r2SCAN+rVV10 gives orthorhombic Hf2ZrN4 (Pnma) a G-modulus of 110 GPa and a Young's modulus of elasticity of 283 GPa.
Boltzmann equation in r2SCAN+rVV10 predicts that Mn4H7 (P21/m) (temperature: 300, grain: 20) (remark: without scattering by spins) has a κ_l,avg (300 K, phonon BTE, r2SCAN) of 3.74 W/(m K), a lattice thermal conductivity along the least conductive direction at 300 K (BTE, r2SCAN) of 3.32 W/(m K), a max-to-min anisotropy ratio of the phonon thermal conductivity at 300 K from r²SCAN BTE calculations of 1.24 and a mean phonon thermal conductivity κ_ph at 300 K and 20 nm grain size calculated using r2SCAN with van der Waals corrections of 1.89 W/(m K).
r²SCAN gives HfTa4B6 (Cmmm) a bulk modulus of 291 GPa.
PBEsol gives HgSb2 (P-3m1) a smallest principal value of the phonon-limited resistivity tensor at 300 K with spin-orbit coupling (SOC) of 21.15 uOhm cm, a ratio of the largest to the smallest principal resistivity with spin-orbit coupling (SOC) of 1.12, a Ziman resistivity ρ_e-ph at T = 77 K with spin-orbit coupling (SOC) of 5.06 uOhm cm, a temperature coefficient of resistivity (TCR) due to electron-phonon scattering at 300 K, including spin-orbit interaction of 0.341 % per K, a Drude relaxation time at 300 K with spin-orbit coupling of 6.3 fs and a PBEsol plasma energy including spin-orbit coupling of 5.84 eV.
BSE on r2SCAN gives alumotantite (AlTaO4) a X-ray linear dichroism (XLD) at the oxygen K edge of 1.55 Mb and a BSE depth of the lowest-energy O K-edge XAS peak below the CBM of 1.0 eV.
DD-RSH-CAM with spin-orbit coupling predicts that AgCd2GaS4 (Pmn21) has a calculated energy by which the lowest direct gap exceeds the band gap with the DD-RSH-CAM functional of 0.00 eV.
Meep, on r2SCAN gives tetragonal Cr2VO6 (P42/mnm) an extinction ratio of the wire grid at 365 nm of 19.7 dB and a transmittance of the wire-grid polariser at a wavelength of 365 nm of 70 %.
r²SCAN gives orthorhombic SrCd2O3 (Cmcm) a r2SCAN phonon thermal conductivity in the a direction at 300 K from Boltzmann transport theory of 3.59 W/(m K), a lattice thermal cond. κ_latt ∥ b (T = 300 K, r2SCAN, Boltzmann eq.) of 3.98 W/(m K), a lattice thermal conductivity κ_L in the c direction at 300 K from the phonon BTE with the r2SCAN functional of 8.36 W/(m K), a phonon MFP at 50% of cumulative κ_L at 300 K from the Boltzmann transport equation with r2SCAN of 29.9 nm, a direction-averaged phonon thermal conductivity of the isotopically pure crystal at 300 K from the Boltzmann transport equation with r2SCAN of 5.34 W/(m K) and a fractional four-phonon contribution to the inverse lifetime of heat-carrying phonons at 300 K from Boltzmann transport theory at the r2SCAN level of 13.9 %.